DFT results

HfY₄C₅ (No. 87) | DFT-r2SCAN | mean density of states in a window of roughly ±0.4 eV centred on E_F 0.638 states/eV per atom
η2-CuAl, Hg atom occupying an Al lattice site (next to 3 Al and 8 Cu), 5% Hg | mBEEF | mean density of states in a window of roughly ±0.4 eV centred on E_F 0.214 states/eV per atom
Al₇Ga₅ (No. 12) | DFT-HSE06 | mean density of states in a window of roughly ±0.4 eV centred on E_F 0.380 states/eV per atom
Fe5GaP (P4/mmm) | DFT (LDA) | mean density of states in a window of roughly ±0.4 eV centred on E_F 1.004 states/eV per atom | DOS spin polarization near E_F -47.71 % | largest local spin magnetic moment μ_spin 2.263 Bohr magnetons
Heusler AlCu₂Ti | DFT (LDA) | mean density of states in a window of roughly ±0.4 eV centred on E_F 0.431 states/eV per atom
Ga₂Cu₂ScY (No. 164) | r²SCAN+SOC | mean density of states in a window of roughly ±0.4 eV centred on E_F 0.464 states/eV per atom
IrGe4 (P3121), Y substituting for Ir, 1 in 6 | SCAN | mean density of states in a window of roughly ±0.4 eV centred on E_F 0.298 states/eV per atom
ScRh2Ni (P4/mmm), Cu substituting for Ni, 1 in 8 | optB88-vdW | mean density of states in a window of roughly ±0.4 eV centred on E_F 1.060 states/eV per atom
YCaSeS (No. 160), neutral Y interstitial, 28-atom cell | r²SCAN+D3(BJ)-ATM+SOC | mean density of states in a window of roughly ±0.4 eV centred on E_F 0.329 states/eV per atom
In₆ScY (No. 123) | DFT-r2SCAN | mean density of states in a window of roughly ±0.4 eV centred on E_F 0.406 states/eV per atom
TaTiC (No. 160) | DFT-PBEsol | mean density of states in a window of roughly ±0.4 eV centred on E_F 0.658 states/eV per atom
Mo₂WTaN₄ (No. 164), Ti atom occupying a Mo lattice site, 1 in 8 | DFT-r2SCAN | mean density of states in a window of roughly ±0.4 eV centred on E_F 0.317 states/eV per atom
Sn₃Ti₅ (No. 193), Zr atom occupying a Ti lattice site (15-fold site), 1 in 20 | DFT-PBEsol | mean density of states in a window of roughly ±0.4 eV centred on E_F 0.901 states/eV per atom
W₂VNb (No. 216) | HSE12 | mean density of states in a window of roughly ±0.4 eV centred on E_F 0.706 states/eV per atom
In3Sn (Pm-3m) | r²SCAN-L (remark: doubtful) | mean density of states in a window of roughly ±0.4 eV centred on E_F 0.547 states/eV per atom
TaHfBa₂O₆ (No. 225) | OFR2 (remark: doubtful) | mean density of states in a window of roughly ±0.4 eV centred on E_F 0.191 states/eV per atom
rock-salt HfC (No. 225), Re atom occupying a Hf lattice site, 1 in 16 | DFT-HSE06 | mean density of states in a window of roughly ±0.4 eV centred on E_F 0.220 states/eV per atom
La5Rh2Ge (Fmmm), neutral La-on-Rh antisite, 32-atom cell | DFT-r2SCAN | mean density of states in a window of roughly ±0.4 eV centred on E_F 0.923 states/eV per atom
Y2Pt5Si2 (P4/mmm), neutral Si vacancy, 36-atom cell | r²SCAN-L | mean density of states in a window of roughly ±0.4 eV centred on E_F 0.384 states/eV per atom
InZnCo₂Ir₂Ti₂ (No. 115), Sn atom occupying an In lattice site, 1 in 4 | DFT (LDA) | mean density of states in a window of roughly ±0.4 eV centred on E_F 0.604 states/eV per atom | DOS spin polarization near E_F 20.51 % | total magnetic moment per cell 4.869 Bohr magnetons | largest local spin magnetic moment μ_spin 0.596 Bohr magnetons
MnYMg₁₄ (No. 187), Pb atom occupying a Mg lattice site (next to 12 Mg), 1 in 42 | WC | mean density of states in a window of roughly ±0.4 eV centred on E_F 0.559 states/eV per atom | DOS spin polarization near E_F -16.15 % | total magnetic moment per cell 12.68 Bohr magnetons | largest local spin magnetic moment μ_spin 4.092 Bohr magnetons
Rh₃ScB₂ (No. 191) | DFT-PBEsol | mean density of states in a window of roughly ±0.4 eV centred on E_F 0.434 states/eV per atom
Ni₃IrHf₂Si₄ (No. 115) | HSEsol | mean density of states in a window of roughly ±0.4 eV centred on E_F 0.225 states/eV per atom
Al₄Ga₃CuCa₂ (No. 21) | DFT (LDA) | mean density of states in a window of roughly ±0.4 eV centred on E_F 0.279 states/eV per atom